We ran optB88-vdW on RbAuH₂I₄ (#23) (in the RbAgH₂I₄ lattice) and found that its lowest ω_opt(Γ) (< 0 if imaginary) is -49.51 1/cm.
We ran HSE06 on MgHfAg₄ (#65) and found that its volume is 18.2 A^3/atom.
When In₄BiSb₂Se (#121) is calculated with PET-OMAD-S (machine-learned potential) (remark: without LO-TO splitting), the highest Γ-point phonon frequency is 175 1/cm.
We ran rVV10 on CoAsO4 (C2/m) and found that its electron effective mass is 1.03 m_e.